| Crystal | Symmetry | Case | Method | Remark | Result |
|---|---|---|---|---|---|
| K2Ni3Ge5O14 | P-1 | - | Boltzmann equation in r²SCAN+U | without scattering by spins | κl,avg (300 K, phonon BTE, r2SCAN+U) 1.83 W/mK |
| huntite-type erbium aluminum borate | - | - | HSE06 hybrid DFT | 4f levels left out | computed Eg 7.6 eV |
| praseodymium indate perovskite | - | - | HSE06 hybrid DFT | - | lattice thermal conductivity along the most conductive direction at 300 K from the Boltzmann transport equation with HSE06 3.56 W/mK |
| Tc2Si | I4/mmm | - | r2SCAN meta-GGA | - | elastic shear modulus 151 GPa; Young's modulus 387 GPa |
| BiGaTeO6 | P312 | - | r2SCAN meta-GGA | - | electronic dielectric permittivity εel (r2SCAN meta-GGA) 4.66 |
| Fe7Co2 | P-3m1 | (01-13) surface | r2SCAN meta-GGA | - | vacuum work function 4.9 eV |
| KSbO3 | R-3 | - | optB86b-vdW | - | mass per unit volume 4.45 g/cc; energy above the lowest-energy combination of other phases -83 meV/atom |
| Bi3O2S3(001) surface | I4/mmm | - | r²SCAN+rVV10 | - | surface energy per unit area 0.3 J/m² |